First-principles data

We ran r2SCAN on an O atom (bonded to 2 Ga and 1 Zn; 2.79 Å from the defect) at an O vacancy holding one H (charge -1; as H on metal; the missing O was bonded to 1 In, 2 Ga and 1 Zn; nearest metals Ga at 1.8 Å, In at 2.5 Å, Ga at 2.5 Å, Zn at 2.7 Å and Zn at 2.9 Å) in amorphous InGaZnO4 of low density (5.53 g/cm³) (remark: such values missed their lab check; a learned potential made the glass; it may ionize in a larger cell; metals trap two of the electrons, and in HSE06 such forms are almost never as stable as charge +1; includes a lasting rearrangement of the glass) and found that its ¹⁷O quadrupole coupling constant (C_Q) is 5.88 MHz and its ηQ is 0.73.